{"compound": "reaction Ru(dmbd)* + O* → Ru(CH3C(CH)C(CH2)CH3)* + OH* on Ru(10-15)", "system": "dmbd: 2,3-dimethylbutadiene", "method": "harmonic transition-state theory on optB88-vdW//rev-vdW-DF2", "remark": "the same calculation in rev-vdW-DF2 missed its lab check on barriers", "log10 of the forward rate coefficient in s⁻¹ per surface site at 200 °C, for unit coverages of the reactants": -2.6, "log10 of the forward rate coefficient in s⁻¹ per surface site at 300 °C, for unit coverages of the reactants": 0.2, "log10 of the forward rate coefficient in s⁻¹ per surface site at 400 °C, for unit coverages of the reactants": 2.2, "log10 k_b (s⁻¹ per site, unit coverages) at 300 °C": 2.1}
{"compound": "CH3CO(ads) → CH3(ads) + CO(ads) on Mo(110)", "method": "harmonic transition-state theory on optB88-vdW//rev-vdW-DF2", "remark": "the same calculation in rev-vdW-DF2 missed its lab check on barriers", "base-10 logarithm of the forward reaction rate constant in s⁻¹ at 200 °C": -0.7, "base-10 logarithm of the forward reaction rate constant in s⁻¹ at 300 °C": 1.8, "base-10 logarithm of the forward reaction rate constant in s⁻¹ at 400 °C": 3.5, "log10 k_b (s⁻¹ per site, unit coverages) at 300 °C": 0.8}